aqueous-phase scission of the Si-N linkage of the cluster SiF3-N(SiH3)2 (model for Si3N4) by AcOH, 3 further explicit waters, etchant at 1 mol/L, associative path by r2SCAN-D4/SMD//B3LYP-D4 (remark: this method missed its lab check; no saddle was found, so a constrained structure stands in for it) → G_rel of the 1st TS (forming Si–O bond, 25 °C, zero at separated reactants) 32.5 kJ mol⁻¹